At the r²SCAN-L level, zinc blende BSb shows a calculated smallest direct band-gap energy Eg,dir of 2.52 eV.